First-principles data

formula & space group & system & theory & remark & result & experiment \\
\hline
TaPd$_{6}$Bi & P4/mmm, #123 & neutral Pd antisite on the Bi site (Pd$_{Bi}$), 32-atom cell, from the pure elements & hybrid DFT (HSE06) & doubtful: it includes the strain energy of another functional's geometry & formation enthalpy -0.15 eV & - \\
TaMn2B4 & Immm & (010) surface, 7.8 Å film & DFT-PBEsol & - & net spin moment 0.52 μ_B/atom & - \\
LaZrPd$_{2}$Sb$_{2}$ (10$\bar{1}$0) surface & P$\bar{3}$m1, #164 & 7.9 Å film & DFT-PBEsol & - & surface formation energy 1.29 J m⁻² & - \\
Ag (311) surface & - & 8.6 Å film & TM & - & WF 4.24 eV & Ag (Fm-3m): work function 4.3 eV (bulk) \\
In8GaSn6 & R-3 & (10-11) surface, 13.6 Å film & DFT (r2SCAN) & - & mean density of states in a window of roughly ±0.2 eV centred on E$_{F}$ 0.418 states/eV per atom & - \\
ScInS$_{2}$ (11$\bar{2}$0) surface & R$\bar{3}$m, #166 & 3.7 Å film & hybrid DFT (HSE06) & - & ionisation energy 6.02 eV & - \\
FeNiGa$_{2}$ & P4/mmm, #123 & Zn substitutional on Ga (Zn$_{Ga}$), 1 in 16 & vdW-DF2 & - & mean density of states in a window of roughly ±0.4 eV centred on E$_{F}$ 0.529 states/eV per atom & - \\
ZrNbRuC & P-6m2 & Ti substituting for Nb, 1 in 8 & DFT (r2SCAN) & - & length of lattice vector a 3.143 Å; c lattice constant 13.60 Å; average nearest-neighbor distance at the 3-coordinate dopant site 2.164 Å; volumetric strain based on volume per atom -0.465 % & - \\
Si$_{4}$C & I4$_{1}$/amd, #141 & - & DFT (LDA) & - & mean density of states in a window of roughly ±0.4 eV centred on E$_{F}$ 0.114 states/eV per atom & - \\
ordered Ba$_{0.5}$Sr$_{0.25}$Ca$_{0.25}$Se & P2/m, #10 & S substitutional on Se (S$_{Se}$) (next to 3 Ba, 2 Ca and 1 Sr), 1 in 24 & r²SCANh & - & calculated largest E$_{g}$ near the Fermi energy 2.899 eV; calculated HOMO-LUMO gap 2.899 eV & - \\
Cs3Ag2Cl3IBr & I-4m2 & - & DFT-PBEsol & - & electron effective mass m* 0.36 m_e & - \\
SrMgIrO6 & P312 & (11-20) surface, 5.2 Å film & hybrid DFT (HSE06) & - & calculated bandgap 0.00 eV & - \\
TlMnAlF$_{6}$ & P312, #149 & neutral interstitial Al (Al$_{i}$), 27-atom cell & DFT (r2SCAN) & - & calculated HOMO-LUMO gap 1.212 eV & - \\
aluminum chloride AlCl3 & R-3 & 2D form, thickness of 4 layers & r²SCAN+rVV10 & - & electron effective mass m* 1.26 m_e & - \\
WPt$_{9}$In$_{2}$ & P4/mmm, #123 & neutral Pt antisite on the In site (Pt$_{In}$), 24-atom cell, from the pure elements & DFT (r2SCAN) & - & formation enthalpy 1.83 eV & - \\
GaSO3H & P-1 & - & DFT (r2SCAN) & - & calculated bandgap 4.72 eV & - \\